| Crystal | Case | Theory | Bond order (Wiberg) of the Si–P linkage to the departing fragment | IAO-derived charge of the silicon center [e] | Partial charge on the leaving phosphorus from intrinsic atomic orbital analysis [e] | Bond order (Wiberg) of the new Si–F linkage |
|---|---|---|---|---|---|---|
| first intermediate in the aqueous cleavage of the Si-P bond of Si(OH)3-PH2 (a cluster model of phosphorus-doped silicon) by HF2⁻ | 3 further explicit waters, etchant at 1 mol/L, associative path; at this point: adduct | ωB97M-V/SMD//B3LYP-D4 | 0.85 | 1.66 | -0.25 | 0.45 |
| the intermediate in the aqueous cleavage of the Si-P bond of SiH2(OH)-PH2 (a cluster model of phosphorus-doped silicon) by HF2⁻ with NH4⁺ | 3 further explicit waters, etchant at 1 mol/L, its parts already together, associative path; at this point: adduct | ωB97M-V/SMD//B3LYP-D4 | 0.89 | 1.06 | -0.21 | 0.36 |